{"formula": "polar orthorhombic (Pca21) Hf0.5Zr0.5O2 with Be on 3.12% of the cation sites and compensating vacancies on 1.56% of the O sites", "case": "stress-free, one quasi-random Zr16Hf15BeO63 cell, uniform polarization reversal through the tetragonal structure", "xc": "HSE06 on r2SCAN+rVV10 geometries", "remark": "not checked against measurements", "ferroelectric switching energy barrier [meV per formula unit]": 40.6}
{"formula": "gas-phase ion-pair formation e⁻ + Sn(tBu)(NMe2)3 → Sn(tBu)(NMe2)2⁺ + NMe2⁻ + e⁻", "xc": "ωB97M-V//ωB97X-D3(BJ)", "remark": "not checked against measurements", "0 K thermochemical limit for the reaction [eV]": 7.97}
{"formula": "cluster of 5 Co atoms on Mo(110)", "case": "most stable configuration found, no reaction with the surface", "xc": "RPBE", "remark": "the same calculation in r2SCAN+rVV10 missed its lab check; its magnetic state differs between methods", "energy per atom to break the cluster up completely into isolated adatoms on the surface [eV]": 0.14, "energy to remove one atom from the cluster as an isolated adatom [eV]": 0.18, "energy per atom relative to the bulk metal [eV]": 0.26, "E_b = (E_slab + n E_atom − E_cluster/slab)/n [eV]": 4.09, "splitting energy into 3-atom + 2-atom adsorbed clusters [eV]": 0.32}
{"formula": "gas-phase reaction Mg(OMe)2 → Mg(OMe) + OMe", "xc": "a collision-limit estimate on r2SCAN-D4//PBE0-D3(BJ)", "remark": "not checked against measurements", "log10 of the upper limit to the high-pressure-limit rate constant (s⁻¹) at 200 °C": -21.8, "log10 of the upper limit to the high-pressure-limit rate constant (s⁻¹) at 300 °C": -14.8, "log10 of the upper limit to the high-pressure-limit rate constant (s⁻¹) at 400 °C": -9.9}
{"formula": "zinc-blende AlAs", "sg": "F-43m", "case": "Sn on Al's site, charge +1, no free-carrier scattering, 1e20 defects/cm³", "xc": "r2SCAN + T-matrix and Boltzmann transport", "remark": "this method missed its lab check on dopants that give free carriers; the defect's scattering is probably a little low", "κ_L at 200 K [W m⁻¹ K⁻¹]": 53.6, "κ_L at 400 K [W m⁻¹ K⁻¹]": 31.5, "κ_L at 600 K [W m⁻¹ K⁻¹]": 22.5}
{"formula": "gas-phase cleavage of the parent ion H2S⁺ into the fragment ion SH⁺ and atomic H", "xc": "ωB97M-V//ωB97X-D3(BJ)", "remark": "not checked against measurements", "reaction energy for dissociation at 0 K [eV]": 3.86}
{"formula": "the gas-phase reaction Al(OtBu)3 → Al(OtBu)2 + OtBu", "xc": "r2SCAN-D4//PBE0-D3(BJ)", "remark": "not checked against measurements", "bond dissociation enthalpy (BDE) at 298 K [kJ mol⁻¹]": 462.5}
{"formula": "alpha-quartz SiO2", "sg": "P3221", "case": "Fe on Si's site, charge -1, spin 5/2, about C2 symmetry, nucleus: Fe with 4 O at 1.83 to 1.84 Å, part of the defect and with the most spin", "xc": "DD-PBE0 on HSE06 geometries", "remark": "transition-metal guests' couplings missed their lab check; the orbital term is left out, and may be large", "⁵⁷Fe Fermi contact coupling [MHz]": -21.9, "anisotropic ⁵⁷Fe hyperfine coupling constant b (A∥ = a + 2b) [MHz]": -0.06}
{"formula": "gas-phase dissociation MgCl(NEt2)⁺ → MgCl + NEt2⁺ (rearranged)", "xc": "ωB97M-V//ωB97X-D3(BJ)", "remark": "not checked against measurements", "reaction energy for dissociation at 0 K [eV]": 0.75}
{"formula": "Cu2O(100) with 5.6 bridging OH per nm² (a model of copper's native oxide)", "case": "reaction O-H* + Hf(OtBu)4 → O-Hf(OtBu)3* + tBuOH (Hf(OtBu)4 = tetrakis(tert-butoxo)hafnium), 1.43 nm² cell", "xc": "rev-vdW-DF2//r2SCAN+rVV10", "remark": "r2SCAN+rVV10 missed its lab check on barriers; crowded by its periodic images; includes a rearrangement of the surface", "activation barrier from the adsorbed state [eV]": 0.29}
{"formula": "third intermediate in the aqueous cleavage of the Si-O bond of SiF3-OSi(OH)2F (a cluster model of SiO2) by H3PO4", "case": "3 further explicit waters, etchant at 1 mol/L, associative path; at this point: adduct", "xc": "ωB97M-V/SMD//B3LYP-D4", "Wiberg bond index of the Si–O bond to the leaving group": 0.38, "IAO-derived charge of the silicon center [e]": 1.98, "leaving-oxygen IAO charge [e]": -0.86}
{"formula": "single gas-phase pair of neutral Ne and Cd atoms", "case": "lowest state found, referenced to the free atoms", "xc": "scalar-relativistic r2SCAN", "remark": "not checked against measurements", "interatomic potential energy U(r) at r = 1.8 Å [eV]": 2.924, "interatomic potential energy U(r) at r = 2 Å [eV]": 1.419, "interatomic potential energy U(r) at r = 2.2 Å [eV]": 0.716, "interatomic potential energy U(r) at r = 2.4 Å [eV]": 0.369, "interatomic potential energy U(r) at r = 2.6 Å [eV]": 0.189, "interatomic potential energy U(r) at r = 2.8 Å [eV]": 0.094}
{"formula": "gas-phase dissociative ionization e⁻ + InH(NMe3) → In(NMe3) + H⁺ + 2 e⁻", "xc": "CCSD(T)//ωB97X-D3(BJ)", "remark": "not checked against measurements", "0 K thermochemical limit for the reaction [eV]": 16.23}
{"formula": "clean GaAs(110) surface", "case": "Mo atom (in ClMoO2; bonded to 2 O and Cl, and to As of the surface) of the adsorbed product of the step MoO2Cl2 → MoO2Cl* + Cl*, areal coverage of 0.74 per square nanometer", "xc": "r2SCAN ΔSCF on r2SCAN+rVV10 geometries", "remark": "its lab check passed, but had no case like this; its calibration, in a metal, may not carry over; the product may have lower forms; less sure, as electrons probably drifted into a level that the hole pulls down; functionals disagree widely; less sure for a transition metal in a compound", "Mo 3d5/2 core ionization energy (relative to the vacuum level of the surface with no adsorbate, calibrated using one experimental peak) [eV]": 235.76}
{"formula": "gaseous Mo(CO)(CNMe)", "case": "name: carbonyl(methyl isocyanide)molybdenum", "xc": "r2SCAN-D4//ωB97X-D3(BJ)", "remark": "not checked against measurements", "VDE (anion) [eV]": 1.55}
{"formula": "interface of fcc Rh(111) with overlying CsCl-type IrAl(110)", "case": "stack given from the bottom up, 10/5 in-plane cell matching, maximum strain 2.7%, parallel close-packed rows", "xc": "r²SCAN", "remark": "an idealized interface", "interplanar distance across the Rh/IrAl interface (Rh lower, IrAl upper) [Å]": 2.22, "minimum Rh-Al interatomic distance, lower Rh to upper IrAl [Å]": 2.51, "minimum Rh-Ir interatomic distance, lower Rh to upper IrAl [Å]": 2.66}
{"formula": "amorphous In2O3", "case": "In atom (neighbours O at 2.11, 2.15, 2.21, 2.25 and 2.31 Å; H at 1.90 Å; nearest metal In at 3.18 Å; 1.9 Å from the defect) at interstitial H (charge -1; as H on metal; nearest metals In at 1.9 Å, In at 2.0 Å, In at 2.8 Å, In at 2.8 Å and In at 3.1 Å)", "xc": "r²SCAN", "remark": "such values missed their lab check, which had only other elements; a learned potential made the glass; usually not the lowest form at this charge; includes a lasting rearrangement of the glass", "¹¹⁵In NMR quadrupolar coupling parameter C_Q [MHz]": -187, "EFG asymmetry parameter η": 0.65}
{"formula": "gaseous GeMeEt⁺", "case": "doublet, cation of: ethyl(methyl)germanium", "xc": "ωB97X-D3(BJ)", "minimum center–ligand bond length r(Ge–C) [Å]": 1.932, "longest Ge(center)–C(ligand) distance [Å]": 1.952, "angle between two Ge–C bonds [°]": 119}
{"formula": "gaseous SiHF2", "case": "name: difluorosilyl radical", "xc": "CCSD(T)//ωB97X-D3(BJ)", "remark": "not checked against measurements", "IE_v [eV]": 9.64, "EA (vertical) [eV]": 1.08, "VDE (anion) [eV]": 2.31}
{"formula": "gaseous SeH(OEt)", "case": "name: ethoxohydridoselenium", "xc": "ωB97X-D3(BJ)", "Se partial atomic charge (Hirshfeld) [e]": 0.09, "Hirshfeld net atomic charge of the lone H substituent at the central Se [e]": 0.04, "Hirshfeld charge on the ethoxy ligand [e]": -0.12}
{"formula": "adsorbate-free (010) face of NiSi (Miller indices referred to the Pnma cell with b shortest)", "case": "reaction SiMe3(NMe2) → C5H14NSi* + H* (by C-H scission; SiMe3(NMe2) = (dimethylamino)trimethylsilane), 1.13 nm² of surface per supercell", "xc": "RPBE//r2SCAN+rVV10", "remark": "r2SCAN+rVV10 missed its lab check on barriers; the slab has a lower form", "activation barrier from the adsorbed state [eV]": 1.21, "transition-state level, with the zero of energy at the separated reactants [eV]": 1.51}
{"formula": "perovskite cell of 8 BaTiO3 units with 1 of its titanium atoms replaced by hafnium", "case": "single-domain R3m phase at 0 K, strain fixed at the stress-free geometry, pseudocubic a ≤ b ≤ c", "xc": "LDA", "remark": "the same calculation in r2SCAN+rVV10 missed its lab check; seems to include a switch that may be irreversible; the cell is polar, so this may be a frozen ferroelectric's response", "large-signal ε_r (E ∥ c, ±1 MV/cm)": 234, "field-induced polarization at 1 MV/cm along c (stiffer field polarity) [μC cm⁻²]": 4.23, "energy storage density at 1 MV/cm in the stiffer direction along the c axis [J/cm³]": 2.01, "field-induced polarization at 1 MV/cm along c (softer field polarity) [μC cm⁻²]": 37.05, "c-axis energy storage density (ESD) at 1 MV/cm for the softer polarity [J/cm³]": 3.01}
{"formula": "decomposition of *SiH3SiH2 to *SiH3 and *SiH2 over ScSi(010) terminated by both Sc and Si (lattice constants c < a < b)", "xc": "harmonic transition-state theory on rev-vdW-DF2", "remark": "this method missed its lab check on barriers", "log₁₀ of the forward rate constant k_f (s⁻¹) at 200 °C": 6.1, "log₁₀ of the forward rate constant k_f (s⁻¹) at 300 °C": 7.2, "log₁₀ of the forward rate constant k_f (s⁻¹) at 400 °C": 7.9}
{"formula": "gas-phase reaction NiCl2(PH3) → NiCl2 + PH3", "xc": "a collision-limit estimate on ωB97M(2)//PBE0-D3(BJ)", "remark": "not checked against measurements; a ground state's spin is unsure", "log10 of the upper limit to the high-pressure-limit rate constant (s⁻¹) at 200 °C": 6.2, "log10 of the upper limit to the high-pressure-limit rate constant (s⁻¹) at 300 °C": 7.9, "log10 of the upper limit to the high-pressure-limit rate constant (s⁻¹) at 400 °C": 9.0}